Within r2SCAN, ordered W₀.₅Mo₀.₅Ge₂(110) surface (P4/mmm, No. 123) (9.3 Å thick film) is found to have a density of states within about 0.2 eV of the Fermi level of 0.578 states/eV per atom.
Within LDA, Sc₃Cu₆Ga₅ (C2/m, No. 12) is found to have a density of states within about 0.4 eV of the Fermi level of 0.508 states/eV per atom.
MgYGe(001) surface (I4/mmm, No. 139) (22.7 Å thick film) was studied in HSE06, where its density of states within about 0.2 eV of the Fermi level equals 0.248 states/eV per atom.
A phosphorus-for-germanium substitution in Rb₂CdGe (Cmcm, No. 63) (1 out of 8) was studied in SG4 (remark: doubtful: it includes the strain energy of another functional's geometry), where its substitution energy equals -0.49 eV.
TaMoO₄(110) surface (I4₁md, No. 109) (7.3 Å thick film) was studied in MS0 (remark: doubtful: it includes the strain energy of another functional's geometry), where its surface energy equals 1.25 J/m2.
Within HSE06, a lead-for-copper substitution in 2H-ScCuO₂ (1 out of 8) is found to have a calculated widest gap near the Fermi level of 1.729 eV and a calculated gap between filled and empty levels of 0.000 eV. In the lab, undoped ScCuO2 (phase not stated) shows an optical gap of 3.3 eV.
Within rVV10, a sheet of NbOBr2 (C2) (2 layers) is found to have an electron affinity of 5.01 eV.
Zr3TiMo4Ge4 (Pm) was studied in LDA (remark: doubtful: it includes the strain energy of another functional's geometry), where its energy of mixing from ZrMoGe and TiMoGe in the Pnma structure equals 9.628 meV/atom.